underdense amorphous InGaZnO4 of density 5.24 g/cm³, In atom (neighbours O at 2.06, 2.10, 2.14, 2.24, 2.51 and 2.54 Å; nearest metal Zn at 3.13 Å; 4.77 Å from the defect) at an O vacancy (charge +1; the missing O was bonded to 2 Ga and 1 Zn; nearest metals Zn at 1.8 Å, Ga at 1.8 Å, Ga at 2.8 Å, Ga at 3.7 Å and In at 3.9 Å) by LAK on r2SCAN geometries (remark: not checked against measurements; a learned potential made the glass; the isotropic part lacks core polarization; this form is never the stable one in HSE06) => isotropic ¹¹⁵In HFCC 70.9 MHz, ¹¹⁵In hyperfine interaction along the principal axis of weakest coupling 68.5 MHz, intermediate-magnitude principal value of the ¹¹⁵In hyperfine tensor 68.7 MHz, largest-magnitude eigenvalue of the In-115 hyperfine matrix 75.5 MHz
native oxide of Co metal (wurtzite CoO(0001) model, 5.7 bridging OH groups per nm²), full inhibitor layer of acetylacetone (enol) (bound by Hacac + OH* → C5H7O2* + H2O), 2.8 molecules per nm² in a 1.40 nm² surface cell by HSE06-D3(BJ)//r2SCAN+rVV10 (remark: r2SCAN+rVV10 missed its lab check on layers' densities and losses) => mean ΔE_rxn per molecule -0.81 eV, ΔEr of re-attaching the weakest-held molecule -0.62 eV
the third transition state in the aqueous cleavage of the Si-O bond of Si(OH)2F-OSi(OH)3 (a cluster model of SiO2) by water (helped by acetic acid), 3 further explicit waters, etchant at 1 mol/L, associative path; at this point: Si-O breaks by B3LYP-D4/C-PCM => d(Si–O) for the bond to the leaving group 2.302 Å, imaginary frequency magnitude 91 cm⁻¹
the gas-phase reaction ZnMe(dmp) → ZnMe + dmp, dmp: 3-dimethylaminopropyl by a collision-limit estimate on ωB97M(2)//PBE0-D3(BJ) (remark: not checked against measurements) => log₁₀ of the upper-bound high-pressure-limit rate coefficient in s⁻¹ at 200 °C -17.6, log₁₀ of the upper-bound high-pressure-limit rate coefficient in s⁻¹ at 300 °C -11.1, log₁₀ of the upper-bound high-pressure-limit rate coefficient in s⁻¹ at 400 °C -6.5
Si(100)-(2×1), with one Cl on each dimer atom, then modified (Cl replaced by F: 0.8 per nm²), recoil ejection of F from the surface, kick along the outward normal to the F atom, which has 1 F-Si bond to the surface and lies 0.44 Å below the highest atom, 1.18 nm² cell at 0 K, one trajectory after a recoil of 6.88 eV by r2SCAN molecular dynamics => normal component of the F kinetic energy after 6.75 fs 5.20 eV, normal component of the F kinetic energy after 14.91 fs 3.26 eV, normal component of the F kinetic energy after 25.34 fs 1.87 eV, normal component of the F kinetic energy after 36.36 fs 1.23 eV, normal component of the F kinetic energy after 52.53 fs 0.83 eV
Al(N(CH3)2)F2 on the Al/Ni-terminated NiAl(110) surface by RPBE//rev-vdW-DF2 (remark: the same calculation in rev-vdW-DF2 missed its lab check) => ΔE_ads (negative for stable adsorption) -1.14 eV, formation energy (reference states: Al(s), CH4(g), NH3(g), HF(g), H2(g)) -1.54 eV
monoclinic hafnium(IV) oxide, O interstitial, spin state with total moment 0 μB for defect charge 0 and 1 μB for defect charge -1 by DD-r2SCAN (remark: a lower electronic state was found; one charge is never the lowest (negative U); one vibration describes it poorly; such values missed their lab check) => Huang–Rhys factor for lattice relaxation after the charge-state change -1 → 0, evaluated in charge state 0 80, effective mode energy in charge state 0, one-dimensional 0/-1 configuration coordinate 36 meV, effective mode energy in charge state -1, one-dimensional 0/-1 configuration coordinate 27 meV
β-carborundum, Ge on the Si site, defect conc. 1E20/cm³, charge 0 by PBEsol (partly with r2SCAN force constants) + T-matrix and Boltzmann transport (remark: the same calculation in r2SCAN missed its lab check) => avg. phonon-defect relaxation rate 1/τ_def (f = 2 THz) 0.24 ns⁻¹, avg. phonon-defect relaxation rate 1/τ_def (f = 3 THz) 1.7 ns⁻¹, avg. phonon-defect relaxation rate 1/τ_def (f = 4 THz) 9.5 ns⁻¹, avg. phonon-defect relaxation rate 1/τ_def (f = 6 THz) 210 ns⁻¹, avg. phonon-defect relaxation rate 1/τ_def (f = 8 THz) 89 ns⁻¹, avg. phonon-defect relaxation rate 1/τ_def (f = 12 THz) 50 ns⁻¹